the reactant complex of the gas-phase ligand exchange VOCl3 + AlI3 → VOCl2I + AlClI2, singlet by ωB97X-D3(BJ) -> Al–Cl distance (bond formed in the reaction) 3.97 Å, aluminum-chlorine bond order from Mayer analysis for the bond that the reaction forms 0.00
O diffusion into the Si-terminated ZrSi2(021) surface, axes c < a < b, the most weakly bound atom of an adsorbed layer of 4.9 O atoms/nm² (3 per cell), with the others left on the surface, from its most stable site up to 2.58 Å deep to that 2.58 to 5.16 Å deep by r2SCAN+rVV10 + harmonic transition-state theory on rescaled rev-vdW-DF2 geometries and vibrations (remark: not checked against measurements) -> common logarithm of the first-order rate constant (s⁻¹) at 200 °C -1.2, common logarithm of the first-order rate constant (s⁻¹) at 300 °C 1.3, common logarithm of the first-order rate constant (s⁻¹) at 400 °C 3.0
TiN(111) terminated by a full O layer occupying the next N lattice sites, with one O in three bearing H, reaction O-H* + ZnEt2 → O-ZnEt* + C2H6 (first ligand exchange), surface cell area 0.93 nm² by r2SCAN+rVV10 (remark: not checked against measurements) -> reactant adsorption energy (negative if bound) -0.78 eV, reaction energy ΔE, separated reactants → separated products -1.83 eV, ΔE_rxn from the separated reactants to the separated products, at the most favourable site found -1.89 eV, energy of reaction from isolated reactants to adsorbed products, before any product desorbs -2.16 eV, energy of desorption of the gaseous product 0.33 eV
H_i close to the Si(001)–HfSiO4 boundary, 4.1 Å into the amorphous HfSiO4 from interface 2, the lower (001) face of Si against HfSiO4, bonded to 1 O at charge +1, bonded to 1 Hf + 1 Si at charge -1 by DFT-HSE06 (remark: one site in one model) -> total spin magnetization in charge state -1 0.00 μB, minimum bond length at the H atom (H–Si bond), charge state -1 1.482 Å, partial charge of the hydrogen atom from intrinsic atomic orbitals, charge state -1 -0.22 e
Si(100)-p(2×2) + 13.5 F/nm², adsorbed on the bare buckled-dimer surface, reaction F(g) → F(surface), surface unit cell of 1.18 nm² by r2SCAN+rVV10 (remark: this method missed its lab check on metals; a rebuilt layer, which a real surface needn't reach) -> mean energy of reaction for building up this coverage from zero -5.41 eV
solution-phase equilibrium NO3⁻ + [Ba(H2O)9]²⁺ ⇌ [Ba(NO3)(H2O)8]⁺ + H2O (solvent: water), ligand, in any protonation state: nitrate by LC-ωPBE-D3(BJ)/SMD//B3LYP-D4 with no outer waters (remark: the same calculation in ωB97M-V/SMD missed its lab check; the method's mean absolute error on like measurements is 10.4 log units) -> log10 of the association constant at 25 °C 0.3
In-Zn-O in the amorphous phase (In:Zn at. ratio 1:1), O atom (bonded to 2 In and 2 Zn; 3.91 Å from the defect) at an O vacancy holding one H (charge +1; as H on metal; the missing O was bonded to 1 In and 2 Zn; nearest metals Zn at 1.7 Å, Zn at 1.9 Å, In at 2.2 Å, Zn at 3.3 Å and Zn at 3.5 Å) by DFT-r2SCAN (remark: not checked against measurements; a learned potential made the glass; without the cell's charged background, about 0.2 eV higher per unit of positive charge; with the core hole its sign may differ) -> O 1s XPS binding energy shift (initial-state approximation) referenced to the mean of all O sites in the defect-free film 0.18 eV, defect-induced initial-state shift in the O 1s binding energy of the same atom 0.05 eV
m-ZrO2, point defect Be_Zr, charge -1, spin 1/2, about C1 symmetry, nucleus: Zr with 7 O at 2.03 to 2.38 Å, 2.12 Å from the atom with the most spin by DFT-HSE06 (remark: this charge is never the stable one) -> e²qQ/h (⁹¹Zr) -35.2 MHz, η 0.52, Voronoi spin population of the atom -0.017 electrons, atomic s spin population ρs (PAW sphere) -0.004 electrons, d-orbital spin population in the atom's PAW sphere -0.013 electrons